crystal  functional  remark  result
Fm-3m SrO(100) on P21/m V2O5(001)  r2SCAN+rVV10 with HSE06 band edges  -  VBO (SrO − V₂O₅) 1.74 eV; CBO (SrO − V₂O₅) 3.68 eV
MgPSe3 on ZrSeS  r2SCAN+rVV10  -  interlayer binding energy per unit area 12.8 meV Å⁻²; interlayer distance d 3.43 angstrom; interface dipole -0.100 eV
FeSi (110) (P2₁3)/CdTe (110) (F4̄3m) interface  r2SCAN+rVV10 with HSE06 band edges  -  VBO (FeSi − CdTe) 0.493 eV; CBO (FeSi − CdTe) 0.657 eV
Bi₄Se₃ (0001) (R3̄m)/HfZrO₄ (001) (P2₁) [ferroelectric hafnia (100)] interface  r2SCAN+rVV10  this method failed a lab check: work of separation  work of separation (WoS) 0.394 J m-2
Sc₄C₃ (100) (I4̄3d)/CaWO₄ (001) (I4₁/a) interface  r2SCAN+rVV10  -  work of separation (WoS) 1.50 J m-2; shortest film–substrate distance 2.05 angstrom; interface dipole -0.202 eV
Fm-3m LaN(100) on F-43m CdS(100)  r2SCAN+rVV10  -  work of separation (WoS) 1.03 J m-2; shortest film–substrate distance 2.21 angstrom; interface dipole -1.54 eV
2D heterostructure PtSe₂/ZrSe₂  HSE06 with r2SCAN's spin-orbit shift  -  calculated band gap of ZrSe₂ 1.08 eV; calculated band gap of PtSe₂ 1.74 eV
WTeSe on PbI2  r2SCAN+rVV10 with HSE06 band edges  -  CBO (WTeSe − PbI₂) 0.350 eV
amorphous Si1O0.8N0.8 on GaN  dielectric-dependent PBE0  a learned potential made the glass  calculated electronic band gap of the insulating layer 6.43 eV
GaAs/Al₀.₈₁₂₅Ga₀.₁₈₇₅As₀.₆₂₅P₀.₃₇₅ heterojunction on GaAs(001)  HSE06 + SOC  -  CBO (Al₀.₈₁₂₅Ga₀.₁₈₇₅As₀.₆₂₅P₀.₃₇₅ − GaAs) 0.0163 eV; VBO (GaAs − Al₀.₈₁₂₅Ga₀.₁₈₇₅As₀.₆₂₅P₀.₃₇₅) 0.601 eV; calculated band gap of GaAs 1.30 eV; calculated band gap of Al₀.₈₁₂₅Ga₀.₁₈₇₅As₀.₆₂₅P₀.₃₇₅ 1.92 eV
Er (101̄1) (P6₃/mmc)/NaAlF₄ (010) (Cmcm) interface  r2SCAN+rVV10  this method failed a lab check: work of separation  work of separation (WoS) 0.356 J m-2
ZnSe (110) (F4̄3m)/AlP (110) (F4̄3m) interface  r2SCAN+rVV10  -  work of separation (WoS) 1.72 J m-2; shortest film–substrate distance 2.31 angstrom; interface dipole -0.0925 eV